Q: What does r2SCAN give for Ba3Sc2H6O3 (#167)?
A: The mass per unit volume is 4.55 g/cm3, the decomposition energy (negative if stable) is 125 meV per atom and the crystal binding energy relative to isolated atoms is 4.28 eV/atom.

Task: estimate the r2SCAN result for Tl3Ta24S16 (P2).
Answer: mass per unit volume 10.59 g/cm3, decomposition energy (negative if stable) 35 meV per atom, crystal binding energy relative to isolated atoms 6.47 eV/atom and density of states at the Fermi level 0.29 per eV per atom

Task: estimate the r²SCAN+rVV10 result for Pd3CuAs8 (R-3).
Answer: mass per unit volume 7.59 g/cm3, decomposition energy (negative if stable) 32 meV per atom, crystal binding energy relative to isolated atoms 3.73 eV/atom and density of states at the Fermi level 0.30 per eV per atom

Q: What does r2SCAN give for LiCuAl (#164)?
A: The mass per unit volume is 3.99 g/cm3, the crystal binding energy relative to isolated atoms is 3.16 eV/atom and the density of states at the Fermi level is 0.215 per eV per atom.

Q: What does r2SCAN give for CoPt2Zn (I4/mmm)?
A: The mass per unit volume is 15.41 g/cm3, the decomposition energy (negative if stable) is 28 meV per atom, the crystal binding energy relative to isolated atoms is 4.75 eV/atom and the density of states at the Fermi level is 0.39 per eV per atom.

Task: estimate the r2SCAN result for ThCr2Si2-type ScCo2Si2.
Answer: mass per unit volume 5.44 g/cm3, decomposition energy (negative if stable) -58 meV per atom, crystal binding energy relative to isolated atoms 5.27 eV/atom and density of states at the Fermi level 0.42 per eV per atom

Task: estimate the r2SCAN result for Mg9Hg8Br18 (#162).
Answer: mass per unit volume 5.24 g/cm3, decomposition energy (negative if stable) 36 meV per atom and crystal binding energy relative to isolated atoms 2.52 eV/atom

Task: estimate the PBEsol result for Ca4AlSi3 (#44).
Answer: mass per unit volume 2.33 g/cm3, decomposition energy (negative if stable) 22 meV per atom and density of states at the Fermi level 0.39 per eV per atom

Task: estimate the r2SCAN result for AgCr2F7 (Pnma).
Answer: mass per unit volume 4.53 g/cm3, decomposition energy (negative if stable) 10 meV per atom and crystal binding energy relative to isolated atoms 4.32 eV/atom

Task: estimate the r2SCAN result for CuZr2N3 (#166).
Answer: mass per unit volume 6.03 g/cm3, decomposition energy (negative if stable) 36 meV per atom and crystal binding energy relative to isolated atoms 6.31 eV/atom

Q: What does r2SCAN give for CaScGe (P4/nmm)?
A: The mass per unit volume is 3.51 g/cm3, the decomposition energy (negative if stable) is 38 meV per atom, the crystal binding energy relative to isolated atoms is 4.07 eV/atom and the density of states at the Fermi level is 0.14 per eV per atom.

Q: What does r²SCAN+rVV10 give for K2NaZn4InF12 (#44)?
A: The mass per unit volume is 4.52 g/cm3 and the crystal binding energy relative to isolated atoms is 3.84 eV/atom.

Task: estimate the r2SCAN result for Co2HfGe (Fm-3m).
Answer: mass per unit volume 11.41 g/cm3, decomposition energy (negative if stable) 33 meV per atom, crystal binding energy relative to isolated atoms 5.37 eV/atom and density of states at the Fermi level 0.17 per eV per atom

Q: What does r2SCAN give for K3Hf6N8 (#162)?
A: The mass per unit volume is 8.58 g/cm3, the decomposition energy (negative if stable) is 120 meV per atom, the crystal binding energy relative to isolated atoms is 6.12 eV/atom and the density of states at the Fermi level is 0.21 per eV per atom.

Task: estimate the r2SCAN result for Pt3Ga2GeSi3 (#54).
Answer: mass per unit volume 9.98 g/cm3, decomposition energy (negative if stable) 65 meV per atom, crystal binding energy relative to isolated atoms 4.98 eV/atom and density of states at the Fermi level 0.21 per eV per atom

Q: What does r2SCAN give for RbNaO (#129)?
A: The mass per unit volume is 3.88 g/cm3, the decomposition energy (negative if stable) is -6 meV per atom and the crystal binding energy relative to isolated atoms is 2.77 eV/atom.

Q: What does r2SCAN give for CuGeSi3As3 (Pmn21)?
A: The mass per unit volume is 4.42 g/cm3, the decomposition energy (negative if stable) is 86 meV per atom and the crystal binding energy relative to isolated atoms is 3.81 eV/atom.

Task: estimate the r2SCAN result for LaNi4B (#191).
Answer: mass per unit volume 8.26 g/cm3, decomposition energy (negative if stable) -2 meV per atom, crystal binding energy relative to isolated atoms 5.17 eV/atom and density of states at the Fermi level 0.40 per eV per atom

Q: What does r2SCAN give for Zr3Tl2B4 (R-3m)?
A: The mass per unit volume is 8.28 g/cm3, the crystal binding energy relative to isolated atoms is 5.70 eV/atom and the density of states at the Fermi level is 0.232 per eV per atom.

Task: estimate the r2SCAN result for LaCo2Ga5 (#123).
Answer: mass per unit volume 7.31 g/cm3, crystal binding energy relative to isolated atoms 3.77 eV/atom and density of states at the Fermi level 0.539 per eV per atom

Q: What does r2SCAN give for K2Ni9B6 (R-3c)?
A: The mass per unit volume is 5.64 g/cm3, the decomposition energy (negative if stable) is 109 meV per atom, the crystal binding energy relative to isolated atoms is 4.89 eV/atom and the density of states at the Fermi level is 0.44 per eV per atom.

Q: What does r2SCAN give for RbY3(CN2)5 (P21/m)?
A: The mass per unit volume is 3.54 g/cm3, the decomposition energy (negative if stable) is 13 meV per atom and the crystal binding energy relative to isolated atoms is 6.08 eV/atom.

Q: What does r²SCAN+U give for Mn3In3TiSbO12 (#146)?
A: The mass per unit volume is 5.88 g/cm3.

Task: estimate the r²SCAN+rVV10 result for Ti(SO4)(SeO3) (#147).
Answer: mass per unit volume 3.46 g/cm3, decomposition energy (negative if stable) 25 meV per atom and crystal binding energy relative to isolated atoms 4.85 eV/atom